First-principles data

Crystal	Symmetry	System	Functional	Remark	a_iso(²⁷Al) [MHz]	²⁷Al anisotropic hyperfine constant b (A∥ = a + 2b) [MHz]
wurtzite AlN	P6_3mc, no. 186	vacancy-scandium pair (V_{Al}–Sc_{Al}), charge -1, spin 1, about Cs symmetry, nucleus: Al with 4 N at 1.87 to 1.90 Å, 1.87 Å from the atom with the most spin, mean of 2 alike	DFT-HSE06	the isotropic part lacks core polarization	-14.2	0.57
α-Al2O3	R-3c, no. 167	scandium atom occupying an aluminum lattice site (Sc_{Al}), charge +1, spin 1/2, about C1 symmetry, nucleus: Al with 6 O at 1.82 to 2.01 Å, 2.01 Å from the atom with the most spin	DD-PBE0 on HSE06 geometries	the isotropic part lacks core polarization	-9.26	0.78